Crystal; Symmetry; Functional; Mean Rh-site bond distance (CN = 8) [angstrom]
Ag3RhSn4; P2/m, #10; PBEsol; 2.712